Simulation summary

[r²SCAN] low-density amorphous InGaZnO4 (5.24 g/cm³), O atom (bonded to 1 Ga and 2 Zn; 3.80 Å from the defect) at interstitial H (charge -1; as H on metal; nearest metals Ga at 1.6 Å, Zn at 2.4 Å, Zn at 2.4 Å, Zn at 2.8 Å and In at 3.0 Å) (remark: such values missed their lab check; a learned potential made the glass; usually not the lowest form at this charge): ¹⁷O quadrupole coupling C_Q (eQV_zz/h) = 4.48 MHz, EFG asymmetry parameter η = 0.43
[transition-state theory on HSE06-D3(BJ)//r2SCAN+rVV10] amorphous HfO2 with 6.7 OH per nm², reaction O-[C3H9Si]* + MoO2Cl2 → O-MoOCl2(O[C3H9Si])* at a full inhibitor layer of (dimethylamino)trimethylsilane (bound by SiMe3(NMe2) + H* → SiC3H9* + C2H7N; 2.5 per nm²), less one molecule per cell,, 1.19 nm² cell, gas at 10 Pa (remark: not checked against measurements; one patch of a glass that a learned potential made; with estimated vibrations): log k (base 10, k in s⁻¹) for the surface reaction from the adsorbed state at 400 °C = -4.0
[rev-vdW-DF2] CH3C(C)CCH3 on Ru(0001) (remark: this method missed its lab check): formation energy relative to CH4(g) and H2(g) = 3.42 eV
[LDA] Ge-doped o-ZrO2 (Pca2₁) at 6.25% of the cation sites, with the dopants layered in successive adjacent cation planes perpendicular to b, no applied stress, Zr30Ge2O64 model cell, single-domain crystal, axis convention: 1 the longest axis, 3 parallel to P on the fluorite-referenced branch (remark: not checked against measurements): stiffness matrix element C44 = 73 GPa, stiffness matrix element C55 = 68 GPa, stiffness matrix element C66 = 111 GPa
[HSE] orthorhombic La3Sn5 in No. 63, r²SCAN geometry, b < a < c setting: average carrier speed at the Fermi level = 4.03 ×10⁵ m/s
[transition-state theory on RPBE with PBEsol's prefactor] single Rh adatom at a B-type step on Rh(111) with Co in every other edge site (remark: the same calculation in r2SCAN+rVV10 missed its lab check on barriers; the added element's arrangement is assumed; the prefactor is assumed, and may be tenfold off; only a scale, as the barrier is under 3 kT): push-out rate per path for descending the step at 400 °C = 1.3e+11 s⁻¹
[RPA+rSE@PBEsol//r2SCAN+rVV10] SiH4/a-SiO2 (2.1 OSiMe3 nm⁻², 2.1 OH nm⁻²), undissociated, 0.69 molecules/nm² (remark: not checked against measurements; distant slab atoms move, so it may depend on the cell's size; one small patch, and a learned potential made the glass; the surface is metastable, as it has a lower form): energy of adsorption, negative when adsorption is favorable = -0.32 eV
[scalar-relativistic MP2] an isolated pair of neutral Al and La atoms, lowest electronic state found, relative to the separate atoms (remark: not checked against measurements): interaction energy ΔE_int at 2 Å = 1.916 eV, interaction energy ΔE_int at 2.2 Å = -0.016 eV, interaction energy ΔE_int at 2.4 Å = -0.813 eV
[harmonic transition-state theory on rev-vdW-DF2] reaction Cu(hfac)2* + O* → Cu(CF3C(O)CC(CF3)O)(hfac)* + OH* on Cu(111), hfac: hexafluoroacetylacetonate (remark: this method missed its lab check on barriers): 200 °C forward rate constant per site at unit coverages, log10(k/s⁻¹) = 6.2, 300 °C forward rate constant per site at unit coverages, log10(k/s⁻¹) = 7.3, 400 °C forward rate constant per site at unit coverages, log10(k/s⁻¹) = 8.2, log10 of the reverse rate constant in s⁻¹ at 300 °C, per site at unit coverages = 5.4
[ωB97M-V//ωB97X-D3(BJ)] the reactant complex of the gas-phase ligand exchange HfI4 + SiH3N(CH3)2 → Hf(N(CH3)2)I3 + SiH3I, singlet (remark: not checked against measurements): ΔH_298 with respect to the isolated reactants = -63.1 kJ/mol
[r2SCAN+rVV10] antipolar orthorhombic (Pbca) Hf0.5Zr0.5O2 with Ge on 3.12% of cation sites and uncompensated O vacancies on 1.56% of O sites, relaxed lattice parameters and positions (zero stress), one Zr16Hf15GeO63 SQS, no configurational averaging: effective coordination number of O = 3.4, mean bond length around O = 2.134 Å
[HSE06-D3(BJ)//r2SCAN+rVV10] amorphous Si2N2O functionalized with NH2 at 1.7/nm², OH at 3.4/nm² and NH at 3.4/nm², reaction N-H* + MoCl5 → N-MoCl4* + HCl at a full inhibitor layer of (dimethylamino)trimethylsilane (bound by SiMe3(NMe2) + H* → SiC3H9* + C2H7N; 2.5 per nm²), supercell area of 1.18 nm² (remark: not checked against measurements; its edge-sharing tetrahedra may be unusually reactive; one patch of a glass that a learned potential made; the slab has a lower form): energy of the transition state with respect to the separated reactants = -0.14 eV, ΔETS, inhibited minus uninhibited surface, each at its best site = 0.54 eV, reaction energy from the separated reactants to the separated products = 0.14 eV
[HSE06 ΔSCF on r2SCAN geometries] In-Ga-Zn oxide (amorphous, 1:2:1 metal atomic ratio), O atom (neighbours Ga at 1.89 Å (which has 4 O), Ga at 1.93 Å (5 O), Zn at 2.15 Å (4 O), Zn at 2.22 Å (4 O); 2.39 Å from the defect) at interstitial H (charge -1; as H on metal; nearest metals Ga at 1.6 Å, Zn at 2.1 Å, Ga at 2.7 Å, Ga at 3.1 Å and Ga at 3.2 Å) (remark: not checked against measurements; a learned potential made the glass; usually not the lowest form at this charge; includes a lasting rearrangement of the glass; without the cell's charged background, about 0.2 eV higher per unit of positive charge): O 1s BE shift vs. mean O BE of the defect-free film = 0.32 eV
[ωB97M-V//ωB97X-D3(BJ)] gas-phase dissociation MoO2(OMe)⁻ → MoO2⁻ + OCH3 (remark: not checked against measurements): ΔE of dissociation at 0 K = 4.19 eV
[rev-vdW-DF2] H interstitial inside the layer of free-standing monolayer 2H-MoSe2 (remark: not checked against measurements): binding energy of the free neutral atom to the sheet (positive if bound) = 1.15 eV
[r²SCAN] cubic RuAl in No. 221, freestanding (110) thin film (t = 2.95 nm), 14 atomic planes, ordered array of 7.9 H adatoms per nm² on the upper surface (remark: not checked against measurements; for the clean film: magnetic here, unlike the bulk, perhaps spuriously): surface binding energy per adsorbed H atom with respect to ½ H2 (negative if favourable, not ZPE-corrected) = -0.79 eV
[a collision-limit estimate on ωB97M-V//PBE0-D3(BJ)] the gas-phase reaction TiI(NMe2)3 → Ti(NMe2)3 + I (remark: not checked against measurements; unsure, as CCSD(T) disagrees): log10 of the upper-bound first-order rate constant (s⁻¹) in the high-pressure limit at 200 °C = -17.6, log10 of the upper-bound first-order rate constant (s⁻¹) in the high-pressure limit at 300 °C = -11.6, log10 of the upper-bound first-order rate constant (s⁻¹) in the high-pressure limit at 400 °C = -7.3
[transition-state theory on HSE06-D3(BJ)//r2SCAN+rVV10] amorphous Al2O3 with 7.2 OH/nm², reaction O-H* + MoO2Cl2 → O-MoO2Cl* + HCl at a full inhibitor layer of acetylacetone (enol) (bound by Hacac + OH* → C5H7O2* + H2O; 3.6 per nm²), less one molecule per cell,, 1.11 nm² slab cell, gas phase at 10 Pa (remark: not checked against measurements; from a constrained structure, not a true saddle; one patch of a glass that a learned potential made; the slab has a lower form; the top may be a constrained point on the way into the layer; with estimated vibrations): log10(r_net / s⁻¹) per site at 250 °C, competing reactions neglected = 0.4, log10(r_net / s⁻¹) per site at 400 °C, competing reactions neglected = 0.2, log10(r_net / s⁻¹) per site at 550 °C, competing reactions neglected = 0.2
[r2SCAN ΔSCF on r2SCAN+rVV10 geometries] pristine iridium (111) substrate, O atom (bonded to H, and to 2 Ir of the surface) of intact adsorbed OH, surface coverage 0.98 nm⁻²: EB(O 1s) (EF = 0, calibrated to one experimental line) = 530.66 eV
[r2SCAN+rVV10] OH/H-terminated Si(100)-(2×1) (one of each per dimer, all OH on the same side of the dimer row), N atom (bonded to 3 Si of the surface) of reacted NF3 (split into N (on Si) and 3 × F (on Si)), surface coverage 0.85 nm⁻² (remark: other products may be lower): distance from N to the nearest surface Si atom = 1.72 Å, distance from N to the farthest surface Si atom bonded to it = 1.84 Å, perpendicular height above the outermost heavy atom of the adsorbate-free substrate = -2.0 Å
[transition-state theory on r2SCAN+rVV10] clean (110) surface of molybdenum, reaction Mo(cht)(CO)3 → Mo(cht)(CO)2* + CO* (Mo(cht)(CO)3 = tricarbonyl(cycloheptatriene)molybdenum) at a full inhibitor layer of butylphosphonic acid (bound by BuPO3H2 → PC4H10O3* + ½ H2; 5.9 per nm²), less one molecule per cell,, 1.54 nm² slab cell, gas phase at 10 Pa (remark: not checked against measurements; from a constrained structure, not a true saddle; the final products' energy is unknown; the inhibitors move aside, over an unknown barrier; the reference layer relaxed to a lower form; with estimated vibrations): log10(r_net / s⁻¹) per site at 150 °C, competing reactions neglected = -90.4, log10(r_net / s⁻¹) per site at 250 °C, competing reactions neglected = -74.0, log10(r_net / s⁻¹) per site at 350 °C, competing reactions neglected = -62.8
[r2SCAN with HSE06 band edges + a hydrogenic model with r2SCAN's band mass] zinc-blende Ge0.5Si0.5, rhenium substituting for germanium (Re_Ge), dopant-favourable growth limit, (Δμ_Re, Δμ_Ge) = (-1.16, 0) eV with respect to the elements (remark: not checked against measurements): formation energy in the 0 charge state with the Fermi level at the valence band maximum = 3.92 eV
[r²SCAN] amorphous ternary oxide containing gallium and zinc in a mole ratio of 1 to 1, O atom (neighbours Ga at 1.85 Å (which has 3 O), Ga at 1.90 Å (4 O), Zn at 1.96 Å (4 O); 3.06 Å from the defect) at an O vacancy (charge +1; the missing O was bonded to 1 Ga and 3 Zn; nearest metals Ga at 1.8 Å, Zn at 2.1 Å, Zn at 2.7 Å, Ga at 2.8 Å and Zn at 3.1 Å) (remark: not checked against measurements; a learned potential made the glass; this form is never the stable one in HSE06): ¹⁷O Fermi contact term = -44.4 MHz, smallest-magnitude ¹⁷O A-tensor principal component = -32.3 MHz, principal ¹⁷O HFCC (middle in magnitude) = -32.8 MHz, largest-magnitude principal value of the ¹⁷O hyperfine tensor = -68.0 MHz
[r2SCAN-D4//ωB97X-D3(BJ)] polar dissociation of an isolated SF2Br molecule to SF2⁺ and Br⁻ by electron impact (remark: not checked against measurements): thermodynamic threshold energy at 0 K = 7.51 eV
[collision-limit rate theory on r2SCAN-D4//ωB97X-D3(BJ)] gas-phase ligand exchange Ti(N(CH3)2)2Cl2 + AlH3 → TiH(N(CH3)2)Cl2 + AlH2(N(CH3)2) (remark: not checked against measurements; no saddle was found, and the real rate may be far lower; the pair may be trapped as a complex): log10 of an upper limit on the rate constant (cm³ molecule⁻¹ s⁻¹) at 100 °C in the high-pressure limit = -13.1, log10 of an upper limit on the rate constant (cm³ molecule⁻¹ s⁻¹) at 200 °C in the high-pressure limit = -11.9, log10 of an upper limit on the rate constant (cm³ molecule⁻¹ s⁻¹) at 300 °C in the high-pressure limit = -11.2, log10 of an upper limit on the rate constant (cm³ molecule⁻¹ s⁻¹) at 400 °C in the high-pressure limit = -10.6
[LDA] antipolar orthorhombic (Pbca) Hf0.5Zr0.5O2 with Ti on 6.25% of the cation sites, clamped to the polar phase's (111) plane at 0% biaxial strain, in its own lowest orientation, one quasi-random Hf15Zr15Ti2O64 cell (remark: not checked against measurements): minimum pseudocubic lattice parameter = 4.957 Å, median of the three pseudocubic lattice parameters = 5.002 Å, longest pseudocubic lattice constant = 5.182 Å
[r²SCAN] tantalum at the coincidence-lattice interface of rhodium (111) with the aluminum-terminated (0001) face of α-phase Al2O3, substitution at the most open Rh site, coverage one solute per 0.75 nm², 3 and 1 surface cells matched, relative rotation 30°, Al2O3 strained -2.2% and -2.2% (remark: not checked against measurements; an idealized interface, with no sites tried inside the Al2O3; the cell's two interfaces act on each other across the thin layer; the host has moments that may be an artifact): impurity segregation energy with respect to the substitutional position in bulk Rh (negative = attractive) = -0.33 eV
[r2SCAN+rVV10] clean (110) surface of tungsten, reaction RuCpEt(CO)2 → Ru(C5H5)(CO)2* + Et* (RuCpEt(CO)2 = dicarbonyl(cyclopentadienyl)(ethyl)ruthenium), supercell area of 1.13 nm²: dTS(Ru–C) of the bond cleaved in the reaction = 2.39 Å, lower bound on the imaginary frequency of the transition state = 212 cm-1
[ωB97X-D3(BJ)] gaseous RuF4⁺, doublet, cation of: ruthenium tetrafluoride (remark: a ground state's spin is unsure): zero-point vibrational energy (ZPVE) = 0.232 eV, lowest harmonic vibrational frequency = 53 cm-1, ω_max (harmonic) = 824 cm-1